compound, symmetry, case, functional, volume [Å³ per atom]
dihafnium sulfide, P63/mmc, at a pressure of 8 GPa, PET-MAD-S 1.6 (machine-learned potential), 18.1
zinc-blende SiGe, -, +1% (001) biaxial strain, PBEsol, 21.5